First-principles data

## K$_{2}$CaPbBr$_{6}$ (potassium calcium lead bromide) (No. 225)
r2SCAN meta-GGA results
calculated bandgap: 4.23 eV

## Cs$_{2}$CdZnF$_{6}$ (cesium cadmium zinc fluoride) (No. 123), P4/mmm atomic arrangement with 67% mixed pairs
HSE06 hybrid DFT results
calculated bandgap: 5.56 eV

## Sc$_{3}$SiS$_{2}$ (No. 71), (001) biaxial strain, ε$_{∥}$ = +1%, ε$_{⊥}$ = 0
HSE06 hybrid DFT results
calculated bandgap: 0.00 eV

## C7H7ClO4 (P-1), +3% biaxial strain in the (010) plane
DSH results
calculated bandgap: 5.83 eV

## GeSiO$_{4}$ (No. 113), -0.8% biaxial strain parallel to (100)
LAK results
calculated bandgap: 4.26 eV

## CdHg3S4 (R3m), +2.4% uniaxial strain along [1-100]
PBE0 results
calculated bandgap: 1.16 eV

## intermetallic Y$_{2}$IrCu$_{3}$ (No. 166)
r²SCAN+rVV10 results
calculated bandgap: 0.00 eV

## NiAl3 (P63/mmc)
TM results
calculated bandgap: 0.00 eV
measured: NiAl3 (Pnma): band gap 0 eV (metallic, no gap)

## Br (C2/m)
HSE06+D3(BJ) results
calculated bandgap: 1.68 eV

## RaBi2O6 (P-31m), on the lattice of RaSb2O6
GGA-PBEsol results
calculated bandgap: 1.78 eV

## Y$_{2}$Ni$_{4}$AlGe$_{3}$ (yttrium nickel aluminum germanide) (No. 115), uniaxially strained by +1.5% along [100]
HISS results
calculated bandgap: 0.00 eV

## Sr$_{2}$SBr$_{2}$ (No. 166)
HSE06 hybrid DFT results
calculated bandgap: 4.64 eV